First-principles data

We ran HSE06 on PbCd2ZnSe4 (space group Pm) (-1.2% biaxial strain in the (001) plane) (remark: without LO-TO splitting) and found that its highest zone-center phonon is 208 cm-1.
We ran HSE06 on BaSnS3 (space group C2/m) (remark: without LO-TO splitting) and found that its highest zone-center phonon is 353 cm-1.
When NiPt (space group R-3m) (+1.5% biaxial strain in the (10-10) plane) is calculated with r2SCAN (remark: without LO-TO splitting), the highest zone-center phonon is 214 cm-1.
When ordered CdS0.6Te0.4 (space group I-4m2) is calculated with Stillinger-Weber (force field) (remark: without LO-TO splitting), the highest zone-center phonon is 374 cm-1.
We ran r2SCAN on Ba2MnZn2As2O2 (space group I4/mmm) (remark: without LO-TO splitting) and found that its highest zone-center phonon is 394 cm-1.
When Sn2Pb3Si3 (space group Cmm2) (-0.5% biaxial strain in the (001) plane) is calculated with r2SCAN (remark: without LO-TO splitting), the highest zone-center phonon is 372 cm-1.
We ran HSE06 on Ru2Al2Ge (space group P-3m1) (on the lattice of Co2Al2Ge) (remark: without LO-TO splitting) and found that its highest zone-center phonon is 469 cm-1.
When CoNiCuGa2 (space group P3m1) is calculated with PET-OMat-S (machine-learned potential) (remark: without LO-TO splitting), the highest zone-center phonon is 290 cm-1.
When MgHg4STe4 (space group I-4m2) (+1.5% biaxial strain in the (001) plane, other dimensions held) is calculated with MACE-MPA-0 (machine-learned potential) (remark: without LO-TO splitting), the highest zone-center phonon is 231 cm-1.
When ordered PbGe0.25Sn0.75 (space group Cmm2) (+2.4% uniaxial strain along [001]) is calculated with r2SCAN (remark: without LO-TO splitting), the highest zone-center phonon is 188 cm-1.
When GaBr2I (space group P-1) (at 8 GPa) is calculated with rVV10 (remark: without LO-TO splitting), the highest zone-center phonon is 309 cm-1.
When hexagonal close-packed elemental ruthenium (+3% uniaxial strain along [0001], other dimensions held) is calculated with r2SCAN (remark: without LO-TO splitting), the highest zone-center phonon is 209 cm-1.
We ran PBEsol on MgZn3Se2Te2 (space group P3m1) (remark: without LO-TO splitting) and found that its highest zone-center phonon is 321 cm-1.
When MgHg2Se2Te (space group Cm) is calculated with PET-OMat-S (machine-learned potential) (remark: without LO-TO splitting), the highest zone-center phonon is 263 cm-1.
We ran PET-OMAD-S (machine-learned potential) on Ca3Zn3S5Se (space group P3m1) (remark: without LO-TO splitting) and found that its highest zone-center phonon is 374 cm-1.
When Ag2CdSiSeTe3 (space group Cm) (-3.6% biaxial strain in the (100) plane) is calculated with r2SCAN (remark: without LO-TO splitting), the highest zone-center phonon is 395 cm-1.
When Lu3YO6 (space group P3m1) is calculated with r2SCAN (remark: without LO-TO splitting), the highest zone-center phonon is 557 cm-1.
We ran EAM (force field) on ZrFe4Pd (space group F-43m) (remark: without LO-TO splitting) and found that its highest zone-center phonon is 433 cm-1.
We ran HSE06 on B3 beryllium monosulfide (+1% biaxial strain in the (110) plane) (remark: without LO-TO splitting) and found that its highest zone-center phonon is 573 cm-1.
When B20 chromium monosilicide is calculated with PBEsol (remark: without LO-TO splitting), the highest zone-center phonon is 487 cm-1.
When ScNb2Mn3 (space group P4/mmm) (at 8 GPa) is calculated with HSE06 (remark: doubtful: the cells may be in different spin or electronic states, so their differences needn't come from the stated change; without LO-TO splitting), the highest zone-center phonon is 252 cm-1.
We ran PET-MAD-S 1.6 (machine-learned potential) on CsNaAu2F8 (space group Imm2) (remark: without LO-TO splitting) and found that its highest zone-center phonon is 604 cm-1.
We ran Stillinger-Weber (force field) on HgZn2Te3 (space group P3m1) (remark: without LO-TO splitting) and found that its highest zone-center phonon is 271 cm-1.
When WAl (space group Fd-3m) is calculated with HSE12 (remark: without LO-TO splitting), the highest zone-center phonon is 364 cm-1.